| Formula | Case | Functional | Defect bond length d_N-O (shortest) [Å] | net spin magnetic moment [μB] |
|---|---|---|---|---|
| monoclinic zirconia | complex formed by Mg at the Zr position and N at the O position (Mg_Zr–N_O), charge +2, at a 3-fold site of O, C1 symmetry | r2SCAN | 1.315 | 1 |